Relaxed structures from a DFT study of these cases:
- the reaction Hf(NMe3)* + NMe3(g) → Hf(NMe3)2* at a top Hf atom (originally bonded to 6 F; already out on the surface, 6.3 Å from its lattice site) on fluorinated monoclinic HfO2(-111), with 18.3 F per nm²
- the reaction Hf(NMe3)2* + 4 F* → Hf vacancy + HfF4(NMe3)2(g) at a top Hf atom (originally bonded to 6 F; already out on the surface, 6.3 Å from its lattice site) on fluorinated monoclinic HfO2(-111), with 18.3 F per nm²
- the reaction Hf* + 4 F* → Hf vacancy + HfF4(g) at a top Hf atom (originally bonded to 6 F; already out on the surface, 6.3 Å from its lattice site) on fluorinated monoclinic HfO2(-111), with 18.3 F per nm²
- the reaction Hf* + 4 F* + 2 NMe3(g) → Hf vacancy + HfF4(NMe3)2(g) at a top Hf atom (originally bonded to 6 F; already out on the surface, 6.3 Å from its lattice site) on fluorinated monoclinic HfO2(-111), with 18.3 F per nm²
- a top Hf atom (originally bonded to 6 F; already out on the surface, 6.3 Å from its lattice site) carrying 1 NMe3 on fluorinated monoclinic HfO2(-111), with 18.3 F per nm²
- a top Hf atom (originally bonded to 6 F; already out on the surface, 6.3 Å from its lattice site) carrying 2 NMe3 on fluorinated monoclinic HfO2(-111), with 18.3 F per nm²

They can include metastable forms and reference structures, such as a clean host or a free molecule. Learned potentials proposed many of the starting structures, and made any amorphous part.

A slab (C6F48H18Hf36N2O48), relaxed in r2SCAN+rVV10 with the first 48 atoms held:
158
Lattice="11.8704 0 0 -4.9449 11.0328 0 0 0 30" pbc="T T F"
F 9.338 1.95 6.002
F 3.736 5.632 6
F -1.868 9.308 6
F 6.496 1.331 6.55
F 0.893 5.012 6.549
F 7.156 8.689 6.55
F 2.478 2.904 6.79
F 8.741 6.584 6.793
F 3.136 10.257 6.793
F -0.059 2.375 6.91
F 6.208 6.051 6.912
F 0.603 9.726 6.913
F 7.902 3.656 7.112
F 2.297 7.333 7.113
F -3.308 11.009 7.113
F 10.588 0.273 7.436
F 4.982 3.952 7.436
F -0.624 7.63 7.437
O 4.238 0.622 7.831
Hf 9.644 2.478 7.787
O -1.368 4.301 7.831
Hf 4.039 6.155 7.787
O 4.898 7.978 7.832
Hf -1.566 9.832 7.787
Hf 6.326 0.195 8.047
Hf 0.721 3.875 8.045
Hf 6.986 7.552 8.046
Hf 3.796 2.488 8.232
Hf -1.809 6.166 8.234
Hf 4.457 9.844 8.233
F 8.348 0.873 8.5
F 2.743 4.551 8.499
F -2.862 8.229 8.502
Hf 0.484 0.349 8.714
Hf 6.749 4.027 8.713
Hf 1.143 7.705 8.713
F 1.806 2.053 8.871
O 5.873 2.157 8.941
F 8.072 5.729 8.873
O 0.267 5.835 8.941
F 2.467 9.407 8.875
O 6.533 9.512 8.942
O -0.677 2.062 9.205
O 5.588 5.74 9.205
O -0.017 9.419 9.206
O 8.494 3.226 9.455
O 2.889 6.904 9.455
O -2.716 10.583 9.456
O 3.786 2.918 10.191
O -1.796 6.563 10.175
O 4.484 10.3 10.16
O 6.585 0.21 10.472
O 1.002 3.847 10.509
O 7.278 7.555 10.476
O 0.214 0.258 10.807
O 6.484 3.947 10.812
O 0.87 7.615 10.815
Hf 5.456 2.005 11.112
Hf -0.069 5.641 11.104
Hf 6.155 9.314 11.076
O 4.869 7.771 11.188
O 4.196 0.42 11.27
Hf -0.265 2.301 11.26
O -1.372 4.083 11.325
Hf 5.968 5.989 11.282
Hf 0.36 9.677 11.294
Hf 8.547 3.501 11.517
Hf 2.922 7.13 11.503
O -1.584 9.038 11.536
Hf -2.68 10.85 11.505
O 9.651 1.692 11.596
O 4.041 5.356 11.555
Hf 8.345 0.129 11.683
Hf -2.847 7.461 11.714
Hf 2.762 3.784 11.843
O 8.015 5.54 12.02
O 2.409 9.241 11.964
O 1.75 1.831 12.076
O 7.226 1.918 12.276
O 1.666 5.587 12.284
O -3.975 9.256 12.319
O -1.154 6.545 12.632
O 5.082 10.172 12.621
O 4.456 2.843 12.706
F -0.243 2.503 13.342
O 5.965 6.306 13.347
O 0.431 9.972 13.371
O 3.423 7.542 13.521
O 8.723 3.66 13.628
O -2.287 10.88 13.608
O 8.044 0.036 13.874
O -3.22 7.327 13.871
O 2.33 3.626 14.005
Hf 2.186 9.142 14.048
Hf 7.668 5.378 14.114
F 0.879 7.423 14.059
O 0.187 0.02 14.213
Hf 1.446 1.636 14.265
F -0.047 4.98 14.33
Hf 7.683 2.107 14.437
O 6.426 3.77 14.494
F 6.205 8.692 14.458
Hf -3.523 9.342 14.478
Hf 5.198 10.698 14.543
F 5.669 1.281 14.645
Hf -1.183 6.815 14.595
Hf 4.485 3.344 14.776
F 9.737 1.58 14.917
Hf 4.818 7.042 14.924
O 3.961 5.263 14.977
Hf 1.822 5.465 15.017
O -1.501 8.759 15.037
Hf -0.678 10.635 15.086
F 3.345 1.617 15.2
F 3.917 9.224 15.324
F 9.334 5.544 15.473
F 6.64 6.151 15.73
F 1.183 9.661 15.726
F 0.659 2.213 15.889
F 2.702 7.163 15.866
F -2.838 10.711 15.915
F 0.111 6.517 16.152
F 7.649 1.999 16.345
F 7.747 8.6 16.388
F 5.84 10.352 16.493
F 4.787 3.128 16.647
F 1.855 4.535 16.634
F 5.195 7.776 16.831
F -0.473 10.986 16.95
H 3.596 10.951 17.355
H -2.014 8.867 17.462
H 8.78 6.717 17.621
H 3.044 8.706 17.719
Hf 6.472 8.987 18.037
C 8.881 0.059 18.377
H 9.698 0.778 18.395
C -2.187 9.086 18.51
H -2.386 10.149 18.622
C 8.761 6.865 18.699
C 3.286 8.817 18.772
N 4.386 9.797 18.937
F 7.047 10.594 18.896
H 8.033 0.444 18.952
N -3.339 8.296 19
H 7.957 6.269 19.127
H -2.15 6.543 19.115
H -1.288 8.819 19.075
H 3.594 7.853 19.172
F 5.98 7.625 19.304
H 2.397 9.174 19.302
C 4.614 9.99 20.388
C -3.416 8.471 20.467
H 5.383 10.744 20.536
H -3.564 9.525 20.691
H 4.926 9.048 20.835
H 7.629 7.885 20.863
H -2.479 8.135 20.924
H 3.685 10.323 20.861

A slab (C6F48H18Hf36N2O48), relaxed in r2SCAN+rVV10 with the first 48 atoms held:
158
Lattice="11.8704 0 0 -4.9449 11.0328 0 0 0 30" pbc="T T F"
F 9.338 1.95 6.002
F 3.736 5.632 6
F -1.868 9.308 6
F 6.496 1.331 6.55
F 0.893 5.012 6.549
F 7.156 8.689 6.55
F 2.478 2.904 6.79
F 8.741 6.584 6.793
F 3.136 10.257 6.793
F -0.059 2.375 6.91
F 6.208 6.051 6.912
F 0.603 9.726 6.913
F 7.902 3.656 7.112
F 2.297 7.333 7.113
F -3.308 11.009 7.113
F 10.588 0.273 7.436
F 4.982 3.952 7.436
F -0.624 7.63 7.437
O 4.238 0.622 7.831
Hf 9.644 2.478 7.787
O -1.368 4.301 7.831
Hf 4.039 6.155 7.787
O 4.898 7.978 7.832
Hf -1.566 9.832 7.787
Hf 6.326 0.195 8.047
Hf 0.721 3.875 8.045
Hf 6.986 7.552 8.046
Hf 3.796 2.488 8.232
Hf -1.809 6.166 8.234
Hf 4.457 9.844 8.233
F 8.348 0.873 8.5
F 2.743 4.551 8.499
F -2.862 8.229 8.502
Hf 0.484 0.349 8.714
Hf 6.749 4.027 8.713
Hf 1.143 7.705 8.713
F 1.806 2.053 8.871
O 5.873 2.157 8.941
F 8.072 5.729 8.873
O 0.267 5.835 8.941
F 2.467 9.407 8.875
O 6.533 9.512 8.942
O -0.677 2.062 9.205
O 5.588 5.74 9.205
O -0.017 9.419 9.206
O 8.494 3.226 9.455
O 2.889 6.904 9.455
O -2.716 10.583 9.456
O 3.79 2.91 10.184
O -1.797 6.569 10.185
O 4.486 10.297 10.157
O 6.591 0.197 10.468
O 1.009 3.873 10.528
O 7.271 7.556 10.49
O 0.209 0.255 10.807
O 6.481 3.949 10.812
O 0.878 7.613 10.824
Hf 5.467 1.996 11.104
Hf -0.099 5.661 11.14
Hf 6.168 9.312 11.074
O 4.854 7.782 11.214
O 4.201 0.417 11.262
Hf -0.262 2.308 11.258
O -1.378 4.084 11.307
Hf 5.966 5.997 11.287
Hf 0.357 9.676 11.298
Hf 8.545 3.499 11.514
O 4.021 5.361 11.544
Hf 2.923 7.137 11.497
O -1.582 9.043 11.535
Hf -2.68 10.852 11.509
O 9.661 1.688 11.606
Hf 8.348 0.126 11.675
Hf 2.774 3.767 11.817
Hf -2.826 7.459 11.754
O 8.013 5.54 12.011
O 2.423 9.234 11.986
O 1.745 1.834 12.053
O 7.23 1.906 12.268
O -3.97 9.262 12.327
O 1.645 5.596 12.369
O 5.075 10.164 12.61
O 4.477 2.835 12.685
O -1.146 6.551 12.674
F -0.209 2.586 13.335
O 5.957 6.345 13.334
O 0.42 9.958 13.37
O 8.72 3.651 13.603
O 3.278 7.424 13.581
O -2.297 10.934 13.601
O 8.044 0.037 13.873
O 2.384 3.623 13.943
O -3.251 7.327 13.905
Hf 7.647 5.374 14.086
Hf 2.153 9.16 14.062
O 0.164 0.06 14.208
Hf 1.453 1.658 14.255
F 0.827 7.454 14.331
Hf 7.692 2.106 14.432
F 6.184 8.714 14.448
O 6.443 3.757 14.494
F -0.024 5.129 14.537
Hf -3.534 9.369 14.492
Hf 5.184 10.704 14.515
F 5.664 1.291 14.64
Hf 1.991 5.58 14.699
Hf -1.269 6.832 14.737
Hf 4.504 3.327 14.765
F 9.754 1.595 14.889
O 4.068 5.253 14.905
Hf 4.833 7.074 14.981
O -1.556 8.83 14.988
Hf -0.704 10.659 15.118
F 3.338 1.646 15.227
F 3.929 9.196 15.283
F 9.235 5.458 15.457
F 6.615 6.154 15.717
F 1.191 9.758 15.73
F 0.693 2.275 15.878
F 2.839 7.109 15.932
F -2.882 10.786 15.901
F 7.681 1.953 16.34
F 1.785 4.76 16.384
F 7.723 8.667 16.363
F -0.526 6.799 16.513
F 5.761 10.404 16.516
F 4.809 3.179 16.648
F 5.268 7.819 16.872
F -0.528 11.003 16.972
H 8.474 6.49 17.362
H -0.571 1.482 17.5
H 9.114 0.627 17.88
H 6.295 5.698 17.885
Hf 6.456 9.153 18.068
C 8.64 6.781 18.393
H -2.544 7.625 18.431
C -0.299 1.313 18.536
H 0.766 1.096 18.593
F -3.753 9.763 18.791
C 9.351 0.464 18.929
H 9.077 5.932 18.93
C 6.418 6 18.92
N 7.345 7.155 19.005
N 10.795 0.179 19.09
H -0.517 2.221 19.107
H 5.453 6.279 19.336
H 3.822 10.665 19.317
F 5.122 8.661 19.361
H 9.092 1.377 19.475
H 6.833 5.158 19.483
C 7.581 7.438 20.44
C 11.093 0.074 20.535
H -3.572 8.249 20.538
H -4.66 10.914 20.67
H 7.982 6.542 20.924
H 6.641 7.709 20.916
H 10.835 1.016 21.03
H 5.561 10.301 20.97

A slab (C6F48H18Hf36N2O48), relaxed in r2SCAN+rVV10 with the first 48 atoms held:
158
Lattice="11.8704 0 0 -4.9449 11.0328 0 0 0 30" pbc="T T F"
F 9.338 1.95 6.002
F 3.736 5.632 6
F -1.868 9.308 6
F 6.496 1.331 6.55
F 0.893 5.012 6.549
F 7.156 8.689 6.55
F 2.478 2.904 6.79
F 8.741 6.584 6.793
F 3.136 10.257 6.793
F -0.059 2.375 6.91
F 6.208 6.051 6.912
F 0.603 9.726 6.913
F 7.902 3.656 7.112
F 2.297 7.333 7.113
F -3.308 11.009 7.113
F 10.588 0.273 7.436
F 4.982 3.952 7.436
F -0.624 7.63 7.437
O 4.238 0.622 7.831
Hf 9.644 2.478 7.787
O -1.368 4.301 7.831
Hf 4.039 6.155 7.787
O 4.898 7.978 7.832
Hf -1.566 9.832 7.787
Hf 6.326 0.195 8.047
Hf 0.721 3.875 8.045
Hf 6.986 7.552 8.046
Hf 3.796 2.488 8.232
Hf -1.809 6.166 8.234
Hf 4.457 9.844 8.233
F 8.348 0.873 8.5
F 2.743 4.551 8.499
F -2.862 8.229 8.502
Hf 0.484 0.349 8.714
Hf 6.749 4.027 8.713
Hf 1.143 7.705 8.713
F 1.806 2.053 8.871
O 5.873 2.157 8.941
F 8.072 5.729 8.873
O 0.267 5.835 8.941
F 2.467 9.407 8.875
O 6.533 9.512 8.942
O -0.677 2.062 9.205
O 5.588 5.74 9.205
O -0.017 9.419 9.206
O 8.494 3.226 9.455
O 2.889 6.904 9.455
O -2.716 10.583 9.456
O 3.786 2.918 10.19
O -1.796 6.563 10.176
O 4.483 10.296 10.162
O 6.584 0.209 10.471
O 1.001 3.848 10.508
O 7.28 7.556 10.478
O 0.215 0.256 10.807
O 6.482 3.945 10.812
O 0.87 7.617 10.815
Hf 5.457 2.002 11.111
Hf -0.07 5.642 11.106
Hf 6.159 9.314 11.076
O 4.871 7.775 11.19
O 4.194 0.419 11.27
Hf -0.27 2.302 11.252
O -1.372 4.082 11.329
Hf 5.968 5.99 11.281
Hf 0.361 9.677 11.301
Hf 8.544 3.494 11.516
Hf 2.921 7.136 11.503
O -1.584 9.037 11.539
Hf -2.678 10.842 11.507
O 9.647 1.69 11.58
O 4.042 5.358 11.551
Hf 8.341 0.128 11.685
Hf -2.847 7.46 11.719
Hf 2.764 3.791 11.836
O 8.016 5.534 12.015
O 2.408 9.244 11.968
O 1.747 1.83 12.071
O 7.224 1.913 12.279
O 1.669 5.591 12.278
O -3.975 9.256 12.327
O -1.152 6.544 12.634
O 5.096 10.189 12.624
O 4.452 2.84 12.703
F -0.262 2.465 13.334
O 5.964 6.305 13.341
O 0.432 9.982 13.374
O 3.424 7.555 13.519
O 8.724 3.646 13.629
O -2.293 10.891 13.62
O 8.046 0.034 13.878
O -3.221 7.313 13.869
O 2.328 3.622 13.991
Hf 7.668 5.369 14.101
F 0.883 7.416 14.065
Hf 2.176 9.146 14.06
Hf 1.455 1.633 14.229
O 0.196 0.006 14.279
F -0.041 4.965 14.314
Hf 7.682 2.101 14.45
O 6.424 3.761 14.485
F 6.195 8.688 14.453
Hf -3.511 9.322 14.5
Hf 5.197 10.677 14.546
Hf -1.182 6.802 14.601
F 5.664 1.287 14.666
Hf 4.48 3.337 14.77
F 9.742 1.557 14.943
Hf 4.809 7.046 14.921
O 3.961 5.258 14.953
Hf 1.822 5.457 15.021
O -1.487 8.743 15.019
Hf -0.683 10.625 15.122
F 3.327 1.626 15.221
F 3.914 9.225 15.339
F 9.328 5.528 15.469
F 6.62 6.122 15.714
F 1.16 9.643 15.733
F 0.655 2.249 15.85
F 2.719 7.145 15.869
F -2.791 10.663 15.953
F 0.127 6.478 16.145
F 7.673 2.035 16.36
F 7.765 8.55 16.354
F 5.836 10.332 16.546
F 1.882 4.513 16.634
F 4.781 3.193 16.656
F 5.23 7.779 16.822
F 4.499 0.021 16.958
H 7.958 5.989 17.524
H 0.72 1.031 17.571
H 10.225 1.22 17.76
H 5.629 5.543 17.793
Hf 6.488 8.994 18.049
C 0.758 0.879 18.644
C 8.015 6.178 18.591
C 10.223 0.894 18.796
C 5.634 5.886 18.823
H -3.012 6.832 18.803
H 1.666 0.342 18.907
F -3.668 9.083 18.912
H 9.338 0.292 18.994
N 6.762 6.824 19.044
N 11.443 0.102 19.08
H 0.754 1.86 19.129
H 8.148 5.223 19.112
H 4.696 6.387 19.052
F 4.962 8.915 19.21
H 10.209 1.782 19.436
H 5.755 5.012 19.47
C 6.865 7.057 20.504
C 6.581 10.931 20.543
H 7.703 7.72 20.709
H -4.401 10.347 20.776
H 5.939 7.501 20.864
H 5.69 10.411 20.889
H -0.273 0.87 21.042
H 7.029 6.103 21.014

A slab (C6F48H18Hf36N2O48), relaxed in r2SCAN+rVV10 with the first 48 atoms held:
158
Lattice="11.8704 0 0 -4.9449 11.0328 0 0 0 30" pbc="T T F"
F 9.338 1.95 6.002
F 3.736 5.632 6
F -1.868 9.308 6
F 6.496 1.331 6.55
F 0.893 5.012 6.549
F 7.156 8.689 6.55
F 2.478 2.904 6.79
F 8.741 6.584 6.793
F 3.136 10.257 6.793
F -0.059 2.375 6.91
F 6.208 6.051 6.912
F 0.603 9.726 6.913
F 7.902 3.656 7.112
F 2.297 7.333 7.113
F -3.308 11.009 7.113
F 10.588 0.273 7.436
F 4.982 3.952 7.436
F -0.624 7.63 7.437
O 4.238 0.622 7.831
Hf 9.644 2.478 7.787
O -1.368 4.301 7.831
Hf 4.039 6.155 7.787
O 4.898 7.978 7.832
Hf -1.566 9.832 7.787
Hf 6.326 0.195 8.047
Hf 0.721 3.875 8.045
Hf 6.986 7.552 8.046
Hf 3.796 2.488 8.232
Hf -1.809 6.166 8.234
Hf 4.457 9.844 8.233
F 8.348 0.873 8.5
F 2.743 4.551 8.499
F -2.862 8.229 8.502
Hf 0.484 0.349 8.714
Hf 6.749 4.027 8.713
Hf 1.143 7.705 8.713
F 1.806 2.053 8.871
O 5.873 2.157 8.941
F 8.072 5.729 8.873
O 0.267 5.835 8.941
F 2.467 9.407 8.875
O 6.533 9.512 8.942
O -0.677 2.062 9.205
O 5.588 5.74 9.205
O -0.017 9.419 9.206
O 8.494 3.226 9.455
O 2.889 6.904 9.455
O -2.716 10.583 9.456
O 3.791 2.911 10.183
O -1.796 6.57 10.184
O 4.486 10.296 10.16
O 6.592 0.196 10.471
O 1.009 3.873 10.527
O 7.271 7.558 10.491
O 0.209 0.254 10.807
O 6.481 3.948 10.812
O 0.879 7.614 10.824
Hf 5.468 1.995 11.105
Hf -0.1 5.661 11.14
Hf 6.167 9.314 11.077
O 4.854 7.783 11.215
O 4.201 0.416 11.261
Hf -0.264 2.309 11.255
O -1.379 4.084 11.304
Hf 5.967 5.997 11.286
Hf 0.358 9.676 11.299
Hf 8.544 3.497 11.514
O 4.022 5.362 11.544
Hf 2.923 7.139 11.497
O -1.581 9.043 11.537
Hf -2.679 10.85 11.508
O 9.661 1.688 11.604
Hf 8.35 0.126 11.681
Hf 2.775 3.769 11.814
Hf -2.827 7.458 11.754
O 8.014 5.539 12.009
O 2.424 9.234 11.99
O 1.744 1.834 12.05
O 7.231 1.905 12.27
O -3.968 9.262 12.328
O 1.645 5.597 12.368
O 5.078 10.167 12.619
O 4.474 2.832 12.684
O -1.146 6.549 12.674
F -0.214 2.586 13.329
O 5.959 6.347 13.33
O 0.424 9.966 13.372
O 8.721 3.649 13.604
O 3.278 7.425 13.58
O -2.298 10.937 13.605
O 8.046 0.038 13.881
O 2.384 3.625 13.937
O -3.251 7.325 13.901
Hf 7.648 5.372 14.085
Hf 2.153 9.162 14.067
O 0.168 0.06 14.212
Hf 1.453 1.662 14.241
F 0.826 7.454 14.324
Hf 7.692 2.107 14.438
O 6.438 3.756 14.484
F -0.025 5.128 14.537
F 6.19 8.714 14.453
Hf -3.532 9.365 14.495
Hf 5.189 10.703 14.528
F 5.662 1.293 14.647
Hf 1.989 5.581 14.696
Hf -1.27 6.831 14.738
Hf 4.501 3.325 14.764
F 9.755 1.592 14.898
O 4.066 5.252 14.901
Hf 4.833 7.072 14.972
O -1.552 8.829 14.98
Hf -0.705 10.659 15.119
F 3.329 1.647 15.23
F 3.932 9.197 15.287
F 9.23 5.461 15.46
F 6.609 6.143 15.712
F 1.183 9.75 15.733
F 0.678 2.291 15.855
F 2.833 7.111 15.927
F -2.881 10.769 15.915
F 7.684 1.983 16.347
F 1.787 4.757 16.38
F 7.746 8.621 16.36
F -0.525 6.801 16.512
F 5.797 10.385 16.528
F 4.806 3.185 16.648
F 5.267 7.812 16.858
F -0.522 11.028 16.968
H 8.297 6.294 17.401
H -0.001 1.336 17.566
H 6.068 5.618 17.841
H 9.529 0.925 17.855
Hf 6.486 9.096 18.068
C 8.434 6.533 18.45
C 0.138 1.174 18.629
H -2.679 7.307 18.552
H 1.155 0.836 18.812
F -3.684 9.509 18.844
C 9.67 0.651 18.897
C 6.138 5.931 18.876
H 8.759 5.63 18.977
N 7.148 7.009 19.012
N 11.049 0.155 19.117
H -0.033 2.121 19.151
H 5.171 6.293 19.218
H 4.009 10.914 19.179
F 5.059 8.736 19.303
H 9.5 1.544 19.507
H 6.443 5.069 19.478
C 7.344 7.258 20.46
H 8.111 8.015 20.6
C 6.307 11.014 20.572
H -4.555 10.648 20.753
H 7.661 6.33 20.947
H 6.405 7.588 20.9
H 5.576 10.307 20.959
H 11.126 0.945 21.074

A molecule (C6F4H18HfN2), relaxed in r2SCAN+rVV10:
31
C6F4H18HfN2
Hf 0.083 -1.141 0.507
F -0.85 -2.116 1.889
F 1.202 -2.694 0.25
F 1.167 0.202 1.392
F -1.106 -1.038 -1.021
N 1.616 -0.445 -1.293
C 1.303 0.93 -1.701
C 3.007 -0.507 -0.814
C 1.467 -1.344 -2.45
H 1.421 1.596 -0.847
H 0.276 0.974 -2.063
H 1.974 1.263 -2.504
H 3.128 0.163 0.034
H 3.699 -0.216 -1.615
H 3.227 -1.526 -0.499
H 1.687 -2.363 -2.136
H 2.159 -1.052 -3.25
H 0.445 -1.295 -2.816
N -1.617 0.464 1.284
C -2.963 -0.1 1.085
C -1.423 0.743 2.717
C -1.497 1.715 0.524
H -3.04 -1.033 1.64
H -3.118 -0.3 0.027
H -3.727 0.601 1.443
H -2.187 1.443 3.076
H -0.435 1.172 2.871
H -1.497 -0.191 3.271
H -2.246 2.447 0.854
H -1.65 1.51 -0.535
H -0.504 2.136 0.678

A molecule (C6F4H18HfN2), relaxed in r2SCAN+rVV10:
31
C6F4H18HfN2
Hf -0.092 0.132 -0.064
F -0.003 2.086 -0.032
F -1.719 0.273 -1.142
F 1.674 0.041 0.795
F -0.367 -1.808 0.096
N -1.14 0.193 2.025
C -0.472 -0.769 2.928
C -1.081 1.542 2.621
C -2.549 -0.21 1.837
H 0.571 -0.483 3.045
H -0.519 -1.762 2.488
H -0.97 -0.768 3.904
H -0.039 1.84 2.731
H -1.569 1.538 3.602
H -1.573 2.253 1.962
H -3.043 0.496 1.172
H -3.066 -0.231 2.803
H -2.578 -1.2 1.384
N 1.129 -0.178 -2.032
C 2.034 -1.336 -1.864
C 1.932 1.041 -2.263
C 0.241 -0.418 -3.187
H 2.688 -1.156 -1.014
H 2.63 -1.476 -2.773
H 1.44 -2.227 -1.671
H 2.548 0.921 -3.162
H 2.573 1.213 -1.4
H 1.268 1.895 -2.384
H 0.84 -0.568 -4.093
H -0.425 0.431 -3.317
H -0.363 -1.304 -2.996
